Computed values

r²SCAN predicts that V4CAs2 (space group Pbam) has a plasma energy of 2.33 eV, an rms Fermi velocity ⟨v_F²⟩^(1/2) of 2.21 ×10⁵ m/s, a bulk resistivity × electron mean free path of 21.6 ×10⁻¹⁶ Ω m², a minimum plasma frequency of 1.31 eV, a maximum plasma frequency of 3.15 eV and a ρ0λ along the best axis of 12.9 ×10⁻¹⁶ Ω m².
r²SCAN predicts that TiTaNb6 (space group Amm2, no. 38) has a plasma energy of 5.90 eV, an rms Fermi velocity ⟨v_F²⟩^(1/2) of 4.17 ×10⁵ m/s, a bulk resistivity × electron mean free path of 6.50 ×10⁻¹⁶ Ω m², a minimum plasma frequency of 5.32 eV, a maximum plasma frequency of 6.72 eV and a ρ0λ along the best axis of 5.00 ×10⁻¹⁶ Ω m².
r2SCAN+rVV10 gives La5Y3As8 (space group R-3m) a plasma energy of 0.71 eV, an rms Fermi velocity ⟨v_F²⟩^(1/2) of 3.19 ×10⁵ m/s and a bulk resistivity × electron mean free path of 342 ×10⁻¹⁶ Ω m².
r²SCAN predicts that Mn4Ni15In (space group P4/mmm, no. 123) has a plasma energy of 4.64 eV, an rms Fermi velocity ⟨v_F²⟩^(1/2) of 4.34 ×10⁵ m/s, a bulk resistivity × electron mean free path of 11.9 ×10⁻¹⁶ Ω m², a minimum plasma frequency of 4.19 eV, a maximum plasma frequency of 4.84 eV and a ρ0λ along the best axis of 10.5 ×10⁻¹⁶ Ω m².
r²SCAN predicts that La2Ag3InAl4 (space group P-4m2, no. 115) has a plasma energy of 4.47 eV, an rms Fermi velocity ⟨v_F²⟩^(1/2) of 6.55 ×10⁵ m/s, a bulk resistivity × electron mean free path of 16.9 ×10⁻¹⁶ Ω m², a minimum plasma frequency of 3.40 eV, a maximum plasma frequency of 4.92 eV and a ρ0λ along the best axis of 14.0 ×10⁻¹⁶ Ω m².
r²SCAN predicts that Pu2Rh3Si (space group R-3m, no. 166) has a plasma energy of 2.90 eV, an rms Fermi velocity ⟨v_F²⟩^(1/2) of 2.75 ×10⁵ m/s, a bulk resistivity × electron mean free path of 17.7 ×10⁻¹⁶ Ω m², a minimum plasma frequency of 2.56 eV, a maximum plasma frequency of 3.49 eV and a ρ0λ along the best axis of 12.9 ×10⁻¹⁶ Ω m².
r²SCAN gives YMg4Ag (space group P-62m) a plasma energy of 3.62 eV, an rms Fermi velocity ⟨v_F²⟩^(1/2) of 4.28 ×10⁵ m/s, a bulk resistivity × electron mean free path of 17.9 ×10⁻¹⁶ Ω m², a minimum plasma frequency of 2.98 eV, a maximum plasma frequency of 4.64 eV and a ρ0λ along the best axis of 11.2 ×10⁻¹⁶ Ω m².
r²SCAN gives YHfRh2 (space group P4/mmm, no. 123) a plasma energy of 5.18 eV, an rms Fermi velocity ⟨v_F²⟩^(1/2) of 5.42 ×10⁵ m/s, a bulk resistivity × electron mean free path of 10.5 ×10⁻¹⁶ Ω m², a minimum plasma frequency of 4.88 eV, a maximum plasma frequency of 5.75 eV and a ρ0λ along the best axis of 9.36 ×10⁻¹⁶ Ω m².
r²SCAN gives Tb3Se4 (space group I-43d) a plasma energy of 2.56 eV, an rms Fermi velocity ⟨v_F²⟩^(1/2) of 2.99 ×10⁵ m/s and a bulk resistivity × electron mean free path of 23.3 ×10⁻¹⁶ Ω m².
r²SCAN predicts that La6MgCu2 (space group Immm) has a plasma energy of 1.87 eV, an rms Fermi velocity ⟨v_F²⟩^(1/2) of 1.97 ×10⁵ m/s, a bulk resistivity × electron mean free path of 29.7 ×10⁻¹⁶ Ω m², a minimum plasma frequency of 1.77 eV, a maximum plasma frequency of 1.99 eV and a ρ0λ along the best axis of 27.1 ×10⁻¹⁶ Ω m².
r²SCAN predicts that Hf2Pd9Sn (space group P4/mmm, no. 123) has a plasma energy of 2.28 eV, an rms Fermi velocity ⟨v_F²⟩^(1/2) of 4.25 ×10⁵ m/s, a bulk resistivity × electron mean free path of 44.9 ×10⁻¹⁶ Ω m², a minimum plasma frequency of 1.38 eV, a maximum plasma frequency of 2.62 eV and a ρ0λ along the best axis of 35.0 ×10⁻¹⁶ Ω m².
r²SCAN predicts that NiAl4 (space group C2/c) has a plasma energy of 3.90 eV, an rms Fermi velocity ⟨v_F²⟩^(1/2) of 5.13 ×10⁵ m/s, a bulk resistivity × electron mean free path of 18.4 ×10⁻¹⁶ Ω m², a minimum plasma frequency of 3.44 eV, a maximum plasma frequency of 4.35 eV and a ρ0λ along the best axis of 14.9 ×10⁻¹⁶ Ω m².
r²SCAN predicts that WNi12Ge3 (space group P4/mmm, no. 123) has a plasma energy of 2.42 eV, an rms Fermi velocity ⟨v_F²⟩^(1/2) of 2.02 ×10⁵ m/s, a bulk resistivity × electron mean free path of 18.8 ×10⁻¹⁶ Ω m², a minimum plasma frequency of 1.35 eV, a maximum plasma frequency of 2.80 eV and a ρ0λ along the best axis of 14.0 ×10⁻¹⁶ Ω m².
r²SCAN predicts that Sc2Co5GeB2 (space group P4/mbm, no. 127) has a plasma energy of 2.57 eV, an rms Fermi velocity ⟨v_F²⟩^(1/2) of 3.20 ×10⁵ m/s, a bulk resistivity × electron mean free path of 28.4 ×10⁻¹⁶ Ω m², a minimum plasma frequency of 1.86 eV, a maximum plasma frequency of 3.58 eV and a ρ0λ along the best axis of 17.0 ×10⁻¹⁶ Ω m².
r²SCAN predicts that Fe2Rh4ZnGa (space group P4/mmm) has a plasma energy of 4.28 eV, an rms Fermi velocity ⟨v_F²⟩^(1/2) of 9.59 ×10⁵ m/s, a bulk resistivity × electron mean free path of 27.4 ×10⁻¹⁶ Ω m², a minimum plasma frequency of 4.26 eV, a maximum plasma frequency of 4.31 eV and a ρ0λ along the best axis of 27.1 ×10⁻¹⁶ Ω m².
r²SCAN gives MgNiIrZn (space group F-43m, no. 216) a plasma energy of 5.86 eV, an rms Fermi velocity ⟨v_F²⟩^(1/2) of 6.82 ×10⁵ m/s and a bulk resistivity × electron mean free path of 10.6 ×10⁻¹⁶ Ω m².
r²SCAN predicts that Ag2Au4Sb (space group I4/mmm, no. 139) has a plasma energy of 6.14 eV, an rms Fermi velocity ⟨v_F²⟩^(1/2) of 9.31 ×10⁵ m/s, a bulk resistivity × electron mean free path of 13.3 ×10⁻¹⁶ Ω m², a minimum plasma frequency of 6.02 eV, a maximum plasma frequency of 6.19 eV and a ρ0λ along the best axis of 12.9 ×10⁻¹⁶ Ω m².
r²SCAN gives LaPt6B2 (space group P6/mmm, no. 191) a plasma energy of 5.31 eV, an rms Fermi velocity ⟨v_F²⟩^(1/2) of 7.94 ×10⁵ m/s, a bulk resistivity × electron mean free path of 14.6 ×10⁻¹⁶ Ω m², a minimum plasma frequency of 4.67 eV, a maximum plasma frequency of 5.60 eV and a ρ0λ along the best axis of 14.0 ×10⁻¹⁶ Ω m².
r2SCAN+U gives Mn2PaO6 (space group I4/mmm, no. 139) a plasma energy of 3.26 eV, an rms Fermi velocity ⟨v_F²⟩^(1/2) of 5.20 ×10⁵ m/s, a bulk resistivity × electron mean free path of 31.2 ×10⁻¹⁶ Ω m², a minimum plasma frequency of 0.19 eV, a maximum plasma frequency of 3.98 eV and a ρ0λ along the best axis of 20.9 ×10⁻¹⁶ Ω m².
r²SCAN gives Sc3Ru2RhAl3 (space group P-62m, no. 189) a plasma energy of 3.18 eV, an rms Fermi velocity ⟨v_F²⟩^(1/2) of 3.01 ×10⁵ m/s, a bulk resistivity × electron mean free path of 16.3 ×10⁻¹⁶ Ω m², a minimum plasma frequency of 3.00 eV, a maximum plasma frequency of 3.50 eV and a ρ0λ along the best axis of 12.6 ×10⁻¹⁶ Ω m².
r2SCAN+rVV10 gives RhGeTe4 (space group Cmc2_1, no. 36) a plasma energy of 2.40 eV, an rms Fermi velocity ⟨v_F²⟩^(1/2) of 4.59 ×10⁵ m/s, a bulk resistivity × electron mean free path of 41.0 ×10⁻¹⁶ Ω m², a minimum plasma frequency of 1.26 eV, a maximum plasma frequency of 3.15 eV and a ρ0λ along the best axis of 24.9 ×10⁻¹⁶ Ω m².
r²SCAN gives La3Ni2Cu2Ge2Si2 (space group Immm, no. 71) a plasma energy of 3.27 eV, an rms Fermi velocity ⟨v_F²⟩^(1/2) of 3.89 ×10⁵ m/s, a bulk resistivity × electron mean free path of 19.1 ×10⁻¹⁶ Ω m², a minimum plasma frequency of 2.94 eV, a maximum plasma frequency of 3.82 eV and a ρ0λ along the best axis of 14.9 ×10⁻¹⁶ Ω m².
r²SCAN gives ZrCuAgIn (space group F-43m, no. 216) a plasma energy of 5.01 eV, an rms Fermi velocity ⟨v_F²⟩^(1/2) of 7.09 ×10⁵ m/s and a bulk resistivity × electron mean free path of 13.9 ×10⁻¹⁶ Ω m².
r²SCAN gives BaLa(BO3)2 (space group C2/c, no. 15) a plasma energy of 1.01 eV, an rms Fermi velocity ⟨v_F²⟩^(1/2) of 1.28 ×10⁵ m/s, a bulk resistivity × electron mean free path of 65.9 ×10⁻¹⁶ Ω m², a minimum plasma frequency of 0.56 eV, a maximum plasma frequency of 1.21 eV and a ρ0λ along the best axis of 47.7 ×10⁻¹⁶ Ω m².